DFT results

- monoclinic Sc4PtSi4 in No. 12: r²SCAN shear modulus G 69 GPa, Young's modulus of elasticity 173 GPa
- tetragonal MnFeAl4 in No. 123: r²SCAN shear modulus G 90 GPa, Young's modulus of elasticity 215 GPa